Formula, Space group, Case, Theory, Remark, Magnetization M [μB/atom], measured
Au3In, -, "(100) film, ~7 Å thick, outermost Au replaced by Co", DFT (PBE), -, 0.8, -
rhombohedral MnBi2Se2Te2, R3m, "sheet, 2 monolayers", r2SCAN+rVV10, -, 0.7, -
CdNiCl4, C2/m, "sheet, 1 layer", rVV10, -, 0.3, -
cubic CrFeCoZn(110) surface, F-43m, 6.1 Å thin film, DFT (PBEsol), -, 1.5, -
NiPd, P-3m1, "(10-10) surface, 7.0 Å film", DFT (PBE), -, 0.5, -
monoclinic FeCo2Ni2(100) surface, C2/m, 7.1 Å thin film, DFT (PBE), -, 1.5, -
monoclinic MnFe2Ni3(001) surface, P2/m, 6.1 Å thin film, DFT-LDA, -, 1.7, -
orthorhombic CeLaTe6, Amm2, -, PBE+D3(BJ), -, 0.1, -
bcc elemental iron, -, -, r2SCAN meta-GGA, -, 2.6, saturation moment per atom 2.2 μB (bcc)
orthorhombic MoFe(010) surface, Cmme, 4.2 Å thin film, DFT (PBE), -, 1.2, -
monoclinic K2MgMnF6, C2/m, -, r2SCAN meta-GGA, -, 0.5, -
tetragonal CoRhAg2Cu4, P4/nmm, -, DFT-LDA, -, 0.2, -
rhombohedral ScBi2FeO6, R3, -, AM05+U, not the ground state, 0.5, -
trigonal FeCoPtNi9, P3m1, -, DFT (PBE), -, 0.9, -
MnMoO4, P2/c, "(001) surface, 4.7 Å film", DFT-LDA, not the ground state, 0.7, -
B2 CoFe, Pm-3m, -, r2SCAN meta-GGA, -, 2.4, "saturation moment per atom 2.35 μB (CsCl type (B2), atomically ordered)"
rhombohedral NiTiCl6, R3, "sheet, 1 layer thick", rev-vdW-DF2, -, 0.2, -
L11 NiCu(10-10) surface, R-3m, 5.0 Å thin film, DFT (PBEsol), -, 0.2, -
trigonal Hf2CrN3(10-10) surface, P-3m1, 8.2 Å thin film, RPBE, -, 0.2, -
FeCo3, C2/c, "(001) surface, 8.1 Å film", DFT (PBEsol), -, 1.8, -
cubic Ni3Ga, Pm-3m, -, PBE+D2, -, 0.2, "Ni3Ga (Pm-3m): saturation moment per atom 0.029 μB (doped with 0.1 at.% Fe; printed per Fe atom, magnetization)"
orthorhombic HfTiV2O8, C222, -, DFT (PBE), -, 0.2, -
L21 VCo2Al(110) surface, -, 4.0 Å thin film, DFT (PBEsol), -, 0.0, -
tetragonal Sr2FeO4(001) surface, I4/mmm, 6.2 Å thin film, DFT (PBE), -, 0.5, -